Simulation summary

formula; space group; system; method; remark; result; expt.
SbAs₂Se₆; C2/c; -; PBEsol; -; "lattice parameter along the a axis 13.76 Å; b 10.39 Å; c 6.867 Å"; -
CrRh; Cmmm; (100) face, film thickness 8.6 Å; HSE06; -; theoretical VBM–CBM gap 0.00 eV; -
Ga₅NP₄; Imm2; (100) face, film thickness 3.7 Å; PBEsol; -; theoretical E_g (direct) 2.141 eV; -
PbCd3S4; Pm; neutral Cd vacancy (site 1 of 3), 32-atom cell, from the pure elements; PBEsol; -; formation energy 2.68 eV; -
H₂CuSeO₅; P1̄; neutral V_H center (site 2 of 2), 36-atom supercell, elemental reference states; r2SCAN; -; formation energy 2.50 eV; -
CaPtGa2; Cmcm; (010) surface, 5.0 Å film; r2SCAN; -; "⟨d_NN⟩ 2.710 Å; film thickness t from the outermost nuclear positions 3.613 Å; shortest interatomic distance 2.577 Å"; -
Nb6Zn7; R-3m; W substituting for Nb (15-fold site), 1 in 24; r2SCAN; -; average DOS within approximately ±0.4 eV of the Fermi level 0.583 states/eV per atom; -
Fe3Co2Pt4Ni; Pmm2; (110) surface, 6.4 Å film; PBEsol; -; "⟨d_NN⟩ 2.532 Å; film thickness t from the outermost nuclear positions 4.297 Å; shortest interatomic distance 2.448 Å"; -
ZrMnPt2; I-4m2; -; HSE06; -; theoretical VBM–CBM gap 0.00 eV; -
Ir₃Ga₂Al; P4/mmm; -; BEEF-vdW; doubtful: the average over energy may be far from the value at the Fermi level itself, and can even change the other way; average DOS within approximately ±0.4 eV of the Fermi level 0.405 states/eV per atom; -
V5Al2; C2/m; (001) surface, 13.2 Å film; PBEsol; -; surface formation energy 2.66 J/m²; -
HfMn₅O₆; P6̄; -; HSE06; not the ground state; formation energy -1.90 eV per atom; -
GaAl4N5; I4/m; (110) surface, 9.1 Å film; PBEsol; -; VBM depth below vacuum 4.93 eV; -
Y3Rh2Sn; -; (101) film, about 10 Å thick (on the ordered crystal's own axes), with Pt for the outermost Rh; HSE06; -; average DOS within approximately ±0.2 eV of the Fermi level 0.463 states/eV per atom; -
Ti2PdS6; P-1; sheet, 2 layers; rVV10; -; VBM depth below vacuum 5.77 eV; -
CaTiIr2Ge; I-4m2; neutral Ti-on-Ca antisite, 25-atom cell; LDA; -; average DOS within approximately ±0.4 eV of the Fermi level 0.707 states/eV per atom; -
zincblende zinc telluride; -; -; PBEsol; -; highest zone-center phonon frequency of the computed cell 183.9 cm-1; -
VMoC; P3m1; Re substituting for Mo, 11.1% Re; vdW-DF; -; average DOS within approximately ±0.4 eV of the Fermi level 0.517 states/eV per atom; -
Pt₆Pd₅Ga; Immm; -; PET-OMat-S (machine-learned potential); -; lowest ω_opt(Γ) (< 0 if imaginary) 60.68 cm-1; -
chromium diphosphide (CrP₂); C2/m; -; r2SCAN; -; theoretical VBM–CBM gap 0.00 eV; -
HgBiAs; R3m; (112̄0) face, film thickness 4.0 Å; PBEsol; -; work function 4.43 eV; -
ordered ZnSe₀.₁₂₅Te₀.₈₇₅; Pmm2; -; WC; doubtful: it includes the strain energy of another functional's geometry; formation energy -0.43 eV per atom; -
ordered In₀.₅Ga₀.₅S; C2/c; -; PBEsol; -; B_0 24 GPa; -
Cu3Au-type PtNi₃; -; -; PBEsol+SOC; -; net spin moment 0.55 μB/atom; "saturation moment per atom 0.38 μB (Cu3Au type (L1_2), ordered, annealed, ordered; extrapolated to 0 K)"
U2PN2; P-3m1; Se substituting for P, 1 in 6; r2SCAN; -; "average DOS within approximately ±0.4 eV of the Fermi level 0.877 states/eV per atom; electron spin polarization in an energy window around E_F 83.49 %; total magnetic moment per cell 19 μ_B; highest spin magnetic moment among all atomic sites 1.623 μ_B"; -
BaPd₂Sb₂; -; thin (100)-oriented layer, thickness ≈ 7 Å, Pt substituted for the outermost Pd; optB88-vdW; -; work function 3.86 eV; -
Lu₄AlGa₃C₄; Cm; -; PET-MAD-S 1.6 (machine-learned potential); -; B_0 109 GPa; -
Zr₂Ag₂InSn₃; Fmmm; -; r2SCAN; -; Sn–neighbour distance averaged over the 12 closest atoms 3.113 Å; -
La14InSn; P4/mmm; neutral La vacancy (site 2 of 5), 32-atom cell, from the pure elements; HSE06; doubtful: it includes the strain energy of another functional's geometry; formation energy 1.35 eV; -
CaAlSiH; P3m1; (112̄0) face, film thickness 10.3 Å; HSE06; -; "film thickness t from the outermost nuclear positions 10.35 Å; shortest interatomic distance 1.659 Å"; -
LaRhP; P63/mmc; -; PET-OMat-S (machine-learned potential); without LO-TO splitting; highest phonon wavenumber at q = 0 (without LO–TO splitting) 311 cm-1; -
CaRuGa₂; R3̄m; Co_Ru center, substitution level 1/8; r2SCAN; -; "lattice parameter along the a axis 4.185 Å; c 15.76 Å; mean dopant–neighbour distance over the 6 closest atoms 2.433 Å; relative change in volume per atom -0.730 %"; -